RPA@PBEsol run on CoHf2In (P4/mmm, #123) (remark: doubtful: it includes the strain energy of another functional's geometry) finished: formation energy = -0.21 eV/atom
HSE06+D3(BJ) run on Hf3Te2 (I4/mmm, #139), [100] axis strained uniaxially by +1.5% finished: density of states within about 0.2 eV of the Fermi level = 0.306 states/eV per atom
rev-vdW-DF2 run on elemental nitrogen (P-1, #2), [010] axis strained uniaxially by +0.75% finished: longest distance from N to its first shell of neighbours = 1.111 Å, mean transverse strain = -0.297 %
EAM (force field) run on FeCo2Pd (P3m1) finished: volume = 12.3 Å³/atom
GGA-PBEsol run on Hf3O8Zr (P-42m, #111) finished: formation energy = -3.62 eV/atom
r2SCAN+D3(BJ) run on AgCNO (Cmcm, #63), 2 GPa finished: longest distance from O to its first shell of neighbours = 1.241 Å, change in volume = -7.268 %
HSE run on MnNb5Pt4 (P4/mmm, #123) finished: formation energy = -0.42 eV/atom
SevenNet-0 (machine-learned potential) run on BaP2O6 (C2/c) finished: shear modulus (Hill average) = 34.82 GPa, Young's modulus (Hill average) = 87.77 GPa, Poisson's ratio (Hill average) = 0.260, longitudinal speed of sound in a polycrystal = 5.105 km/s, transverse speed of sound in a polycrystal = 2.906 km/s, elastic Debye temperature = 406.8 K